DFT results

Formula	Space group	System	Functional	Result
ordered MoSe1.75Te0.25	Pm, No. 6	under biaxial strain of +4.5% in the (001) plane	PBE+D3(BJ)	first-shell Se bond distance (max.) 2.568 Å; perpendicular strain ε⊥ along the (001) normal -1.810 %
InGaSeTe	Cm	-0.75% biaxial strain in the (100) plane	PBE+D3(BJ)	first-shell Se bond distance (max.) 2.647 Å; perpendicular strain ε⊥ along the (100) normal 0.566 %
ordered In0.75Ga0.25Se	Pm, No. 6	ε_[100] = -3.6%, uniaxial	PBE+D3(BJ)	first-shell Se bond distance (max.) 2.654 Å; ⟨ε⊥⟩ 0.992 %
Cd5S4Se	Imm2	+1.2% uniaxial strain along [001]	PBEsol	first-shell Se bond distance (max.) 2.629 Å; ⟨ε⊥⟩ -0.507 %
PbSe	Cmcm	at 2 GPa	rev-vdW-DF2	first-shell Se bond distance (max.) 3.061 Å; relative volume change -4.765 %
CdMnSe2	C2/m	-1% biaxial strain in the (010) plane	PBEsol	first-shell Se bond distance (max.) 2.822 Å; perpendicular strain ε⊥ along the (010) normal 1.078 %
FeS2Se2Ti2	C2/m, No. 12	pressure: 10 GPa	PBEsol	first-shell Se bond distance (max.) 2.537 Å; relative volume change -7.001 %
NbMo3S3Se2Te3	Pm	+1.5% uniaxial strain along [100]	PBE+D3(BJ)	first-shell Se bond distance (max.) 2.556 Å; ⟨ε⊥⟩ -0.257 %
PtSe4Ta	C2/c, No. 15	ε_[010] = -0.75%, uniaxial	PBE+D3(BJ)	first-shell Se bond distance (max.) 2.654 Å; ⟨ε⊥⟩ 0.274 %
NbW2MoSe8	Pmm2	-1% uniaxial strain along [001]	rev-vdW-DF2	first-shell Se bond distance (max.) 2.590 Å; ⟨ε⊥⟩ 0.199 %
Se7Te5	P1, No. 1	under biaxial strain of +1% in the (001) plane	PBEsol	first-shell Se bond distance (max.) 2.699 Å; perpendicular strain ε⊥ along the (001) normal -1.290 %
SbSe2Te2V	P2/m, No. 10	under biaxial strain of +2% in the (100) plane	PBEsol	first-shell Se bond distance (max.) 2.797 Å; perpendicular strain ε⊥ along the (100) normal -2.462 %
ordered Mg0.375Zn0.625S0.125Se0.875	Pm, No. 6	under biaxial strain of -3% in the (010) plane	PBE	first-shell Se bond distance (max.) 2.558 Å; perpendicular strain ε⊥ along the (010) normal 2.589 %
ordered MoS0.75SeTe0.25	Cm, No. 8	ε_[010] = +1.6%, uniaxial	r2SCAN+D3(BJ)	first-shell Se bond distance (max.) 2.539 Å; ⟨ε⊥⟩ -0.320 %
BiSbSeTe2	Cm, No. 8	under biaxial strain of -1.5% in the (001) plane	PBE+D3(BJ)	first-shell Se bond distance (max.) 3.091 Å; perpendicular strain ε⊥ along the (001) normal 1.355 %
AgGaSeTe	Cc, No. 9	under biaxial strain of -2.4% in the (001) plane	PBEsol	first-shell Se bond distance (max.) 2.584 Å; perpendicular strain ε⊥ along the (001) normal 3.337 %
Ge8Se3Te5	Cm	+3% biaxial strain in the (001) plane	r2SCAN	first-shell Se bond distance (max.) 3.401 Å; perpendicular strain ε⊥ along the (001) normal -2.351 %
ordered GeS0.5Se0.25Te0.25	Pm, No. 6	ε_[100] = +2%, uniaxial	rev-vdW-DF2	first-shell Se bond distance (max.) 2.619 Å; ⟨ε⊥⟩ -0.566 %
MoO9Se2	Cmmm, No. 65	pressure: 9 GPa	PBEsol	first-shell Se bond distance (max.) 1.810 Å; relative volume change -5.938 %
IMnSbSe2	C2/m, No. 12	under biaxial strain of +1.5% in the (001) plane	PBE	first-shell Se bond distance (max.) 2.839 Å; perpendicular strain ε⊥ along the (001) normal -1.115 %
Mo3S4Se4Sn	Pmm2, No. 25	under biaxial strain of -0.75% in the (010) plane	PBE+D3(BJ)	first-shell Se bond distance (max.) 2.712 Å; perpendicular strain ε⊥ along the (010) normal 0.470 %
ordered SnS0.8Se0.2	Immm, No. 71	under biaxial strain of -2% in the (001) plane	PBE	first-shell Se bond distance (max.) 3.002 Å; perpendicular strain ε⊥ along the (001) normal 1.474 %
W3MoTeSe7	Pm	-3% biaxial strain in the (001) plane	PBE+D3(BJ)	first-shell Se bond distance (max.) 2.613 Å; perpendicular strain ε⊥ along the (001) normal 2.859 %
Hf3P2Se2S	Amm2	at 3 GPa	PBE	first-shell Se bond distance (max.) 2.610 Å; relative volume change -3.057 %